Formula  Symmetry  System  Theory  Remark  E_a of Ca net-transport diffusivity (not tracer) at 300 °C, ∥ c [eV]  log10 D_Ca (cm²/s) at 100 °C, ∥ c, net transport, not tracer  log10 D_Ca (cm²/s) at 300 °C, ∥ c, net transport, not tracer  log10 D_Ca (cm²/s) at 400 °C, ∥ c, net transport, not tracer
calcium monosilicide  Cmcm  exactly stoichiometric  RPBE + transition-state theory with r²SCAN vibrations  the same calculation in r2SCAN missed its lab check on diffusion in compounds; a lower path may exist  2.37  -32.8  -21.7  -18.6